We ran r2SCAN meta-GGA on an O atom (bonded to 3 Ga; 2.93 Å from the defect) at an O vacancy (charge +2; the missing O was bonded to 1 Ga and 2 Zn; nearest metals Zn at 2.2 Å, Zn at 2.4 Å, Ga at 2.5 Å, Ga at 2.7 Å and Ga at 2.7 Å) in amorphous InGaZnO4 (cooled at 270 K/ps) (remark: not checked against measurements; a learned potential made the glass; includes a lasting rearrangement of the glass; without the cell's charged background, about 0.2 eV higher per unit of positive charge; with the core hole its sign may differ) and found that its initial-state O 1s core-level binding energy shift relative to the O average in the defect-free film is 0.28 eV and its ΔE_B(O 1s, initial state) with respect to the same site in the defect-free cell is 0.14 eV.